Simulation summary

When La₁₈.₄Nb₁₁.₇Al₅.₃O₆₄.₇ glass is calculated with r²SCAN+rVV10 (remark: a learned potential made the glass), the density is 5.440 g/cm³, the Young's modulus is 85.1 GPa, the mean coordination of the cations is 6.33, the mean bond length is 2.267 Å and the formation energy is -3.42 eV/atom.

When Si₃₁Sr₃.₄O₆₅.₅ glass is calculated with r2SCAN (remark: a learned potential made the glass), the static dielectric constant is 4.69.

We ran r2SCAN on glassy NiTaP (atomic ratio Ni:Ta:P = 82:10:8) (remark: a learned potential made the glass) and found that its density is 10.06 g/cm³, its mean coordination is 12.1, its mean bond length is 2.508 Å and its formation energy is -0.143 eV/atom.

We ran r²SCAN with HSE06's shift on amorphous Ge21Se43Te36 (remark: a learned potential made the glass) and found that its refractive index at 1550 nm is 3.019.

We ran r²SCAN with HSE06's shift on GeAsTe glass (atomic ratio Ge:As:Te = 25:15:60) (remark: a learned potential made the glass) and found that its refractive index at 1550 nm is 4.204.

We ran r2SCAN on MoTiN glass (atomic ratio Mo:Ti:N = 47:20:33) (remark: a learned potential made the glass) and found that its density is 7.759 g/cm³, its mean coordination is 10.2, its mean bond length is 2.618 Å and its formation energy is -0.495 eV/atom.

When Sn₁₇.₂In₁₄.₆Ga₄.₈O₆₃.₄ glass is calculated with r²SCAN with HSE06's shift (remark: a learned potential made the glass), the refractive index at 633 nm is 2.081.

We ran r²SCAN+rVV10 on GeSeS glass (atomic ratio Ge:Se:S = 49:11:40) (remark: a learned potential made the glass) and found that its density is 3.909 g/cm³, its Young's modulus is 34.1 GPa, its mean coordination is 2.96, its mean bond length is 2.389 Å and its formation energy is -0.159 eV/atom.

We ran r2SCAN on Al₃₂.₉Lu₄.₈Si₂O₆₀.₄ glass (remark: a learned potential made the glass) and found that its static dielectric constant is 8.77.

We ran a learned potential on GeSiSbS glass (atomic ratio Ge:Si:Sb:S = 19:14:24:43) and found that its density is 3.485 g/cm³, its number density is 34.55 atoms/nm³ and its mean coordination is 2.967.

When amorphous Ta72Hf20Ti8 oxide is calculated with r2SCAN (remark: a learned potential made the glass), the static dielectric constant is 17.2.

When Si₂₄.₉Y₁₀.₂O₆₅ glass is calculated with r²SCAN+rVV10 (remark: a learned potential made the glass), the density is 3.179 g/cm³, the Young's modulus is 79.6 GPa, the mean coordination of the cations is 4.68, the mean bond length is 1.894 Å and the formation energy is -3.21 eV/atom.

When Zr₁₆.₇Si₁₄.₇Hf₂O₆₆.₇ glass is calculated with r²SCAN with HSE06's shift (remark: a learned potential made the glass), the calculated Tauc gap is 5.47 eV and the refractive index at 633 nm is 1.868.

When Zn₂₅.₃Ga₁₁.₄Sn₇O₅₆.₃ glass is calculated with r²SCAN+rVV10 (remark: a learned potential made the glass), the density is 5.675 g/cm³, the Young's modulus is 102 GPa, the mean coordination of the cations is 4.59, the mean bond length is 1.980 Å and the formation energy is -1.72 eV/atom.

When Hf₁₇.₇Ti₁₅.₇O₆₆.₇ glass is calculated with r2SCAN (remark: a learned potential made the glass), the static dielectric constant is 23.2.

When amorphous Sb40Se47S13 is calculated with r²SCAN+rVV10 (remark: a learned potential made the glass), the density is 5.006 g/cm³, the Young's modulus is 19.9 GPa, the mean coordination is 2.50, the mean bond length is 2.611 Å and the formation energy is -0.201 eV/atom.